First-principles data

LaPdGa [I41md] / r2SCAN / volumetric mass density 7.44 g/cm^3 / density of states at the Fermi level 0.72 per eV per atom
spinel CdAl2S4 / r2SCAN / volumetric mass density 3.58 g/cm^3 / E_coh 4.01 eV atom⁻¹ [observed: density = 3.65 g/cm³ (spinel, phase made at high pressure)]